Simulation summary

At the LDA level, Si2GeC (space group C2/m) (remark: doubtful: it includes the strain energy of another functional's geometry) shows an energy of mixing from SiGe and SiC in the C2/m structure of 116.6 meV/atom.